Computed values

According to r2SCAN+rVV10, a brookite TiO2 supercell of 8 formula units with 1 Ti replaced by Ca and 1 O removed (space group P1, fully optimized lattice, most stable atomic arrangement found) (remark: not checked against measurements; the brookite cell is partly reconstructed; the brookite cell's phonons weren't tested) has a shortest lattice parameter of 5.346 Å, an intermediate lattice parameter of 5.535 Å, a length of the longest unit-cell vector of 9.561 Å, a V/Z of 35.22 Å3 and a greatest distance of any atom from its ideal site of 1.18 Å.
According to PBE0-D3(BJ), the gas-phase reaction Co(mmp)2 → Co(mmp) + mmp (mmp: 1-methoxy-2-methyl-2-propoxo) (remark: a ground state's spin is unsure) has a shortest Co-O distance to the leaving ligand in the reactant of 1.847 Å, a maximum Co-O distance to the leaving ligand in the reactant of 2.119 Å, a total Wiberg-Mayer bond order to the dissociating ligand of 0.65, a q_Bader(LG), reactant (LG = leaving group) of -0.66 e and an electronic dissociation energy with fragments kept at their geometries in the reactant of 473 kJ/mol.
According to ωB97X-D3(BJ), gaseous Zn(OtBu)⁺ (singlet, cation of: (tert-butoxo)zinc) (remark: the ion is at best metastable) has a R_Zn–O of 1.779 Å.
According to r2SCAN+rVV10//rev-vdW-DF2, scission of surface-bound CH3CH(CH3)NCCHNC(CH3)CH3 into surface-bound CH3CH(CH3)NCCH and CH3C(CH3)N on the Co/Si termination of CoSi(100) (remark: not checked against measurements; the slab's lower magnetic state isn't used) has a reaction energy at infinite separation of the adsorbed species of -0.07 eV.
According to r2SCAN on HSE06 geometries, the point defect Cu_{Ti} in rutile titanium dioxide (charge -1, spin 1, about D2h symmetry, nucleus: O with 2 Ti at 1.90 to 1.92 Å and 1 Cu at 1.99 Å, 1.99 Å from the atom with the most spin, mean of 4 alike) has an eQV_zz/h at the ¹⁷O nucleus of -3.82 MHz and a ∫(ρ↑ − ρ↓) dV over the atom's Voronoi cell of 0.152 electrons.
According to B2GP-PLYP-D3(BJ)//ωB97X-D3(BJ), the gas-phase dissociative ionization e⁻ + ZnMe(CF3) → Zn(CF3)⁺ + CH3 + 2 e⁻ (remark: not checked against measurements) has a thermochemical threshold E_th(0 K) of 11.32 eV.
At the B2GP-PLYP-D3(BJ)//ωB97X-D3(BJ) level, the gas-phase dissociative electron attachment e⁻ + POI → PI + O⁻ (remark: not checked against measurements) shows a thermochemical threshold E_th(0 K) of 4.83 eV.
According to ωB97M-V/C-PCM//B3LYP-D4, the conversion of HF + Ta(O)(OH)2(OTa(O)(OH)2) to Ta(O)F(OH)2 + Ta(O)(OH)3 in water (non-ionized species at 1 mol·L⁻¹ in pure water, solvent not modeled explicitly) (remark: checked against only a few measurements) has a Gibbs free energy of reaction at 25 °C of -20.1 kJ/mol.
At the r2SCAN+rVV10 level, one N2 molecule in organosilicate glass (SiCOH) with CH3/Si = 2/3 (Si27C18O45H54 model) (transition state at a single cell's bottleneck: centre to nearest atom of the empty glass 2.03 Å, shortest guest–glass separation N···H 2.57 Å) (remark: the glass is a bond-switching model; what the saddle joins is unconfirmed; one of the path's saddles is unconfirmed, so the barrier may be too low; the top is approximate, as no saddle converged) shows a maximum guest harmonic frequency in the frozen-host approximation of 2490 1/cm, a harmonic wavenumber ν̃ of the 2nd highest guest mode in a rigid glass matrix of 150 1/cm, a 3rd highest guest harmonic frequency in the frozen-host approximation of 110 1/cm, a 4th highest harmonic vibrational wavenumber of the guest in the rigid glass of 80 1/cm and a 5th highest harmonic vibrational wavenumber of the guest in the rigid glass of 70 1/cm.
At the r2SCAN-D4//ωB97X-D3(BJ) level, the gas-phase ligand exchange SiH3N(CH3)2 + SiH3N(CH3)2 → SiH2(N(CH3)2)2 + SiH4 (remark: not checked against measurements) shows an enthalpy change of the reaction at 298 K of -26.9 kJ/mol.
At the transition-state theory on ωB97M-V//r2SCAN+rVV10 level, dicarbonyl(methylcyclopentadienyl)(nitrosyl)molybdenum adsorbed on a full inhibitor layer of acetic acid (bound by AcOH + NH2* → C2H3O2* + NH3; 4.3 per nm²) on amorphous Si3N4 with 4.3×10¹⁴ cm⁻² NH2 and 4.3×10¹⁴ cm⁻² NH (supercell area 1.16 nm², p_gas = 10 Pa) (remark: not checked against measurements; one patch of a glass that a learned potential made; the slab has a lower form; with estimated vibrations) shows a log10 of the equilibrium fractional coverage by the intact molecule at 250 °C, ignoring reactions of -5.1.
According to LAK on r2SCAN geometries, an O atom (bonded to 2 In and 1 Zn; 2.03 Å from the defect) at interstitial H (charge -1; as a hydroxyl; nearest metals Zn at 2.4 Å, Ga at 2.5 Å, Zn at 2.6 Å, In at 2.8 Å and In at 3.0 Å) in amorphous mixed oxide of indium, gallium and zinc in the atomic proportions 5:1:6 (remark: such values missed their lab check; a learned potential made the glass; it may ionize in a larger cell; metals trap two of the electrons, and in HSE06 such forms are almost never as stable as charge +1) has a ¹⁷O quadrupole coupling C_Q (eQV_zz/h) of 3.75 MHz.
At the PBE0-D3(BJ)/SMD//B3LYP-D4 with 12 explicit outer waters level, the aqueous equilibrium [WO2(OH)2(H2O)2] + C6H8O7 ⇌ [WO(C6H6O7)(OH)2] + 3 H2O (ligand, in any protonation state: citrate) (remark: not checked against measurements, and ωB97M-V/SMD's mean absolute error on binding constants is 1.8 log units) shows a base-10 logarithm of the equilibrium constant at 25 °C of 6.7.
According to RPBE, V_O defect in the interface region of a-SiO2 on a-InGaZnO4, interface model 2 (5.4 Å into the amorphous SiO2 from interface 1, total charge 0, reaction: Si-Si + HCl → Si-Cl + H-Si) (remark: one path at one site in one model; may include a change elsewhere in the stack; not checked against measurements) has an E_a (forward) of 1.65 eV, a reverse barrier of 1.53 eV and an energy change of the reaction (products minus reactants) of 0.12 eV.
At the ωB97M-V//ωB97X-D3(BJ) level, the gas-phase ligand exchange RhCl(CO)2 + SiH(CH3)3 → RhH(CO)2 + SiCl(CH3)3 (remark: not checked against measurements) shows a singlet TS enthalpy at 298 K with respect to the isolated reactants (step 2 of 2) of -57.7 kJ/mol.
According to DFT (PBEsol), monoclinic (P21/c) HfO2 with Al on 12.5% of the cation sites and compensating vacancies on 3.12% of the O sites, with the dopants filling adjacent cation planes in turn, normal to the polar phase's a axis (unstrained Hf28Al4O62 supercell) (remark: not checked against measurements) has an energy relative to the polar orthorhombic Pca2_1 phase of -72.9 meV per formula unit.
According to r2SCAN with half a core hole, an O atom (neighbours Ga at 1.88 Å (which has 4 O), Ga at 1.91 Å (4 O), Ga at 1.96 Å (5 O)) in amorphous mixed oxide of indium, gallium and zinc in the atomic proportions 1:3:2 (quenched, defect-free, sample ID 4, 1 eV broadening applied, energy calibrant: measured ZnO peak) (remark: such values missed their lab check; a learned potential made the glass) has an E_onset (O K-edge, σ = 0.25 Mb) of 532.78 eV, a normalized first moment of the O K-edge XAS spectrum over 528–548 eV of 539.31 eV, an E_peak (O K-edge XAS, peak 1 of 2) of 538.8 eV and a position of the 2nd of 2 oxygen K-edge absorption peaks of 544.1 eV.
According to r2SCAN-D4//ωB97X-D3(BJ), the gas-phase DEA channel Ta(OH)2 + e⁻ → Ta(OH)⁻ + OH (remark: not checked against measurements; a ground state's spin is unsure) has a thermochemical threshold E_th(0 K) of 5.37 eV.
According to rev-vdW-DF2, SiCl3N(C(CH3)(NCH(CH3)2))(CH(CH3)2)* → iPr-amd* + SiCl3* on the Si-terminated NiSi2(111) surface (iPr-amd: N,N'-diisopropylacetamidinate) (remark: this method missed its lab check; a lower, chelated state may have been missed; the saddle is mainly another motion than the bond's breaking) has an intrinsic activation energy of the surface step, from the adsorbed reactant of 0.74 eV.
At the r2SCAN+rVV10 level, initially bare Si0.5Ge0.5(100), with buckled dimers (p(2×2)), after adsorbing 6.5 HF per nm² (1.23 nm² cell) (remark: a rebuilt layer, which a real surface needn't reach; one random arrangement of the alloy) shows a mean net atomic charge (Bader) of added F with 1 Si neighbours of -0.87 e and a ⟨d(F–Si)⟩ for added F bonded to 1 Si of 1.587 Å.
According to LC-ωPBE-D3(BJ)/SMD//B3LYP-D4, the cleavage of the Ge–Si bond by aqueous F⁻ in the Ge(GeH3)(SiH3)(OH)-SiH3 cluster model of SiGe (1 M etchant, +3 explicit H2O, direct reaction, no adduct formed) (remark: this method missed its lab check; rough, as its top isn't a saddle; ωB97M-V's barriers for Ge and SiGe are far above those from measured etch rates) has an overall free-energy barrier ΔG‡ (25 °C, largest climb from the reactants or any earlier minimum) of 162.1 kJ/mol and a log₁₀(k_TST/s⁻¹) per bond (25 °C, [etchant] = 1 M) of -15.6.
According to r2SCAN ΔSCF on r2SCAN+rVV10 geometries, a surface Ir atom (bonded to O and 9 Ir, and to Ge of the adsorbate; 1.2 Å below the adsorbate-free surface's top heavy atom; one of 3 alike) beside reacted GeCl4 (split into ClGe (on Ir) and 3 × Cl (on Ir)) on Ir(111) slab with a p(2×2) array of O adatoms in threefold fcc positions (¼ monolayer) (adsorbed at an areal density of 0.98/nm²) (remark: its lab check passed, but had no case like this; other products may be lower) has an Ir 4f7/2 BE (vs. E_F, one-point calibration to experiment) of 60.69 eV, an Ir 4f7/2 chemical shift referenced to the substrate's own Ir 4f7/2 line of -0.12 eV, an Ir 4f7/2 BE shift from the substrate line (initial-state part only) of -0.25 eV and a screening component of the substrate-referenced iridium 4f7/2 binding-energy shift of 0.13 eV.
At the DFT (r2SCAN) level, the bound O–vacancy pair, with the vacancy on the Ta site, in hexagonal tantalum nitride (TaN) (space group P-62m, No. 189) (minimum-energy site among the crystallographically distinct Ta positions) (remark: not checked against measurements) shows a base-10 logarithm of the number of vacancies per host atom needed to bind half of the oxygen atoms at 100 °C of -4.2, a base-10 logarithm of the number of vacancies per host atom needed to bind half of the oxygen atoms at 400 °C of -2.7 and a base-10 logarithm of the number of vacancies per host atom needed to bind half of the oxygen atoms at 800 °C of -2.1.
At the rev-vdW-DF2//r2SCAN+rVV10 level, the reaction MoO2Cl2 → MoO2Cl* + Cl* (dissociative adsorption) on bare Cu(100) (1.01 nm² cell) (remark: r2SCAN+rVV10 missed its lab check on barriers) shows a barrier height referenced to the adsorbed state of 0.10 eV, an E_TS relative to separated reactants of -1.30 eV and a reverse barrier of 0.15 eV.
According to B2GP-PLYP-D3(BJ)//ωB97X-D3(BJ), gaseous WCl3Br (name: bromotrichlorotungsten) (remark: the singlet is spin-contaminated, so the true gap is probably about twice this) has a ΔE_elec(singlet − triplet) of 0.32 eV.
According to ωB97X-D3(BJ), the transition state of the gas-phase ligand exchange NbF5 + SiH2Cl2 → NbClF4 + SiH2ClF (singlet path) has an imag. freq. (abs. value) of 182 1/cm and a q_Hirshfeld (first reactant fragment) of 0.00 e.
At the rev-vdW-DF2 on r2SCAN+rVV10 geometries level, one Mg atom on free-standing graphene with a six-atom hole (one ring) whose 6 rim atoms each carry one F (remark: the same calculation in r2SCAN+rVV10 missed its lab check; a lower state that displaces an atom of the sheet isn't counted) shows an E_ads at the most favorable site, referenced to the isolated atom, positive for binding of 0.83 eV and an energy at the most stable site relative to an adatom on the pristine sheet of -0.67 eV.
At the transition-state theory with Eckart tunneling on PBE0-D3(BJ)//ωB97X-D3(BJ) level, the gas-phase ligand exchange WCl5 + SiH(CH3)3 → WHCl4 + SiCl(CH3)3 (remark: not checked against measurements; strong spin-orbit coupling is left out) shows a log10 k at 100 °C (high-pressure limit, k in cm³ molecule⁻¹ s⁻¹) of -17.8, a log10 k at 200 °C (high-pressure limit, k in cm³ molecule⁻¹ s⁻¹) of -17.2, a log10 k at 300 °C (high-pressure limit, k in cm³ molecule⁻¹ s⁻¹) of -16.7 and a log10 k at 400 °C (high-pressure limit, k in cm³ molecule⁻¹ s⁻¹) of -16.4.
At the DFT (r2SCAN) level, an O atom (bonded to 3 Ga; 3.99 Å from the defect) at interstitial H (charge -1; as H on metal; nearest metals Ga at 1.7 Å, Ga at 1.8 Å, Ga at 3.2 Å, Ga at 3.3 Å and Ga at 3.6 Å) in a-GaZnO (Ga:Zn = 2:1) (remark: not checked against measurements; a learned potential made the glass; usually not the lowest form at this charge; includes a lasting rearrangement of the glass; without the cell's charged background, about 0.2 eV higher per unit of positive charge; with the core hole its sign may differ) shows an initial-state ΔBE(O 1s) vs. the O mean in the defect-free film of -0.03 eV and a change in the atom's initial-state O 1s binding energy on introducing the defect of -0.11 eV.
At the PBE0-D3(BJ)/SMD//B3LYP-D4 with 12 explicit outer waters level, the aqueous equilibrium [WO2(OH)2(H2O)2] + H3PO4 ⇌ [WO2(H2PO4)(OH)(H2O)2] + H2O (ligand, in any protonation state: phosphate) (remark: not checked against measurements, and ωB97M-V/SMD's mean absolute error on binding constants is 1.8 log units) shows a base-10 logarithm of the equilibrium constant at 25 °C of 0.8.
At the LC-ωPBE-D3(BJ)/SMD//B3LYP-D4 level, the aqueous cleavage of the Si-O bond of SiH2(OSiH3)-OSiH3 (a cluster model of hydrogen silsesquioxane) by water (helped by H3PO4) (3 further explicit waters, etchant at 1 mol/L, associative path) (remark: this method missed its lab check; in ωB97M-V/SMD it lies below a neighboring minimum, so is no barrier from that side) shows a ΔG(separated reactants → TS2) for Si–O bond cleavage with transfer of hydrogen at 25 °C of 68.9 kJ/mol.
At the RPBE on r2SCAN geometries level, Zn substituting for Al at the unstable stacking fault for 1/6[11-2] slip on (111) in cubic aluminum (Al) (space group Fm-3m, No. 225) (remark: not checked against measurements) shows an E_seg at the site nearest the fault plane, negative for binding of -0.009 eV.